Calculated properties

- HgO in F-43m: PBE+D4 enthalpy of formation -0.21 eV/atom [measured: HgO (Pnma): formation enthalpy -90.79 kJ/mol (298 K)]
- InGaN$_2$ in P$\bar{4}$m2, +2% uniaxial strain along [100], other dimensions held: PBE average nearest-neighbor distance ⟨d$_{NN}$⟩ 2.052 Å, min. N–1NN distance 2.006 Å, distance from N to its farthest first-shell neighbor 2.181 Å
- GeTi$_3$O$_8$ in Pmmm: revPBE (remark: doubtful: it includes the strain energy of another functional's geometry) enthalpy of formation -2.46 eV/atom
- Sr2HfSnO6 in P4/mmm: r2SCAN calculated density 6.916 g/cc, average nearest-neighbor distance ⟨d$_{NN}$⟩ 2.205 Å, a 4.095 Å, lattice constant c 8.140 Å, average Hf-site bond length (6 nearest neighbors) 2.047 Å
- Mg$_2$TiSiO$_6$ in R3, +1.6% biaxial strain in the (10-10) plane, other dimensions held: rigid-ion Morse (force field) strain energy 5.956 meV atom⁻¹, average in-plane stress (tensile positive) 5.716 GPa
- Si$_3$CO$_8$ in C2, +1.5% biaxial strain in the (001) plane, other dimensions held: GLLB-SC electron effective mass 0.57 m_0
- Fe$_4$SnGe$_7$ in Amm2, +1% biaxial strain in the (100) plane: LDA calculated band gap 0.00 eV
- PbSiBi$_2$ in R3m: PET-MAD-S 1.6 (machine-learned potential) Voigt–Reuss–Hill shear modulus 5.89 GPa, polycrystalline Young's modulus (Hill) 16.62 GPa, elastic tensor component C$_{11}$ 42.53 GPa, elastic tensor component C$_{12}$ 33.14 GPa, elastic tensor component C$_{13}$ 25.54 GPa, elastic tensor component C$_{33}$ 34.12 GPa
- NbRu$_2$Al in Fm$\bar{3}$m: RPBE DOS near E$_F$ (about ±0.2 eV) 0.071 states/eV per atom
- Al5GaAs6 in P31m: PBE0@PBE calculated band gap 2.67 eV
- ZrMoTe4 in P-6m2, +4.5% biaxial strain in the (0001) plane, other dimensions held: rev-vdW-DF2 average nearest-neighbor distance ⟨d$_{NN}$⟩ 2.869 Å, min. Mo–1NN distance 2.817 Å, distance from Mo to its farthest first-shell neighbor 2.817 Å
- Ti$_3$Mn in Pm$\bar{3}$m: AM05 magnetization M 0.48 Bohr magnetons per atom
- Hg4SeTe3 in I-42m: PET-MAD-S 1.6 (machine-learned potential) lowest ω$_{opt}$(Γ) (< 0 if imaginary) 24.66 cm-1
- Au$_3$In$_3$Sb$_2$ in Pmm2: MACE-MPA-0 (machine-learned potential) Voigt–Reuss–Hill shear modulus 7.99 GPa, polycrystalline Young's modulus (Hill) 22.79 GPa, Poisson's ratio ν$_H$ in the Hill approximation 0.427, polycrystalline P-wave velocity 2.595 km/s, isotropic aggregate V$_S$ 0.926 km/s, θ$_D$^el 105.3 K
- GaHO$_2$, sheet: PBE lowest ω$_{opt}$(Γ) (< 0 if imaginary) 64.70 cm-1
- SnPt$_2$S$_6$ in P$\bar{3}$m1: PBE+D3(BJ) (remark: without LO-TO splitting) highest Γ-point phonon frequency 352 cm-1
- bcc Fe in Im-3m, started as bcc: PBE elastic tensor component C$_{12}$ 145.4 GPa, elastic tensor component C$_{44}$ 98.62 GPa, largest single-site spin moment (m$_{max}$) 2.165 μ_B [measured: C12 141 GPa (α, bcc, single crystal, 298 K), C44 116 GPa (α (ferrite), single crystal), ordered moment 2.2 μB (for Fe, polarized neutron diffraction)]
- MoCd$_3$ in Pm$\bar{3}$m: PET-OMat-S (machine-learned potential) incompressibility 115 GPa
- ZnNi$_2$O$_4$ in Fd$\bar{3}$m, no spin: PBE volume per atom 10.1 Å³/atom
- ZrO$_2$ (zirconia) in Pca2$_1$: LDA (remark: doubtful: it includes the strain energy of another functional's geometry) enthalpy of formation -3.82 eV/atom [measured: ZrO2 (phase not stated): formation enthalpy -1100 kJ/mol (298 K)]
- YScN$_2$ in P4/mmm: RPBE volume per atom 13.5 Å³/atom
- YInSi$_2$O$_7$ in C2: WC electron effective mass 0.47 m_0
- NbWAl$_{10}$ in P312: PET-OMat-S (machine-learned potential) enthalpy of formation -0.19 eV/atom
- YSiGeTaO$_8$ in I$\bar{4}$m2: LDA harmonic mean of the directional hole effective masses 2.440 m_0
- Zr$_2$CSn MAX phase: PBE DOS near E$_F$ (about ±0.2 eV) 0.390 states/eV per atom
- KMnAs in P4/nmm, on the lattice of KMnSb: PBEsol average nearest-neighbor distance ⟨d$_{NN}$⟩ 2.880 Å, average As-site bond length (4 nearest neighbors) 2.588 Å
- Cd$_3$SeTe$_2$ in P3m1: bond-order (force field) (remark: without LO-TO splitting) highest Γ-point phonon frequency 211 cm-1
- ScSbSe$_2$Te, sheet, +0.5% biaxial strain in its plane: PBEsol (remark: doubtful) electron affinity (EA) 4.13 eV
- Bi2Se2Te, sheet, +2% biaxial strain in its plane: r2SCAN (remark: without LO-TO splitting) highest Γ-point phonon frequency 163 cm-1
- MoSeTe in R3m, -2.4% biaxial strain in the (0001) plane: optB86b-vdW volume per atom 22.0 Å³/atom
- YAlN$_2$ in P3m1: PET-OMat-S (machine-learned potential) incompressibility 129 GPa
- Fe$_2$CoNi in Imm2: r2SCAN+rVV10 volume per atom 11.2 Å³/atom